formula & space group & functional & remark & ω_max(Γ) [1/cm] \\
\hline
In2Al2NAs3 & #156 & HSE06 & without LO-TO splitting & 524 \\